First-principles data

Compound & Symmetry & Case & Method & Remark & Result \\
\hline
Al$_{7}$BN$_{8}$ & Cm & molybdenum on the boron site, alloy with ordered site occupancies & DFT (r2SCAN) & - & distance from the Mo atom to its nearest neighbour, N (charge -1) 2.16 Å; displacement of the Mo atom from the lattice site (charge -1) 0.28 Å \\
gaseous AlMe(iPr)⁻ & - & singlet, anion of: isopropyl(methyl)aluminium & ωB97X-D3(BJ) & - & Hirshfeld charge on the Al atom -0.18 e; Hirshfeld charge on the methyl ligand -0.38 e; Hirshfeld charge on the isopropyl ligand -0.44 e \\
commensurately strained In$_{0.5}$Ga$_{0.5}$P on (001) GaAs & - & P atom (bonded to 2 Ga at 2.38 to 2.39 Å and 2 In at 2.52 to 2.53 Å; 6.3 Å into the In0.5Ga0.5P from the interface) in a stack & HSE06 ΔSCF & atoms' shifts narrowly missed their lab check; one small model of the interface; the alloy is an ordered stand-in & core-level P 2p binding-energy shift (relative to the mean line inside the In0.5Ga0.5P) 0.00 eV \\
gas-phase reaction SiMe(NMe2)3 + HF → SiMeF(NMe2)2 + HNMe2 & - & - & r2SCAN-D4//PBE0-D3(BJ) & not checked against measurements & reaction enthalpy at 298 K -99.5 kJ/mol \\
gas-phase reaction Al(CH3)BrCl → AlCl + CH3Br & - & - & CCSD(T)//PBE0-D3(BJ) & the same calculation in ωB97M-V missed its lab check on main-group barriers & activation enthalpy at 298 K (one step) 420.0 kJ/mol \\
aqueous [Ru(C3H4N2)(OH)(H2O)4]⁺ & - & octahedral, singlet, ligand bound by 1 ring N, protonated at ring N; ligand, in any protonation state: imidazole & ωB97M-V/SMD//B3LYP-D4 with 12 explicit outer waters & - & total intrinsic atomic orbital charge on the outer waters 0.15 e \\
TiO$_{2}$ glass & - & reaction Ti-O + H2 → Ti-H + H-O of one molecule with one Ti-O bond, attack at the Ti of one TiO6 unit, 1.92 Å bond taken as typical, leaving O shared by 3 Ti at 97° and 155° to this bond & r2SCAN+rVV10 & a learned potential made the glass; other bonds change too & zero-point correction to the energy of the molecule beside the bond before it reacts (relative to the free gas and the empty glass) 0.19 eV \\
glassy AlOF & - & reaction Al* + F* + HNMe2(g) → Al(NMe2)* + HF(g) at a top Al atom (originally bonded to 4 F and 2 O), surface: rebuilt, cell area: 1.39 nm² & r2SCAN+rVV10 & not checked against measurements; one site of one small amorphous model & reaction energy of the ligand's uptake 0.79 eV \\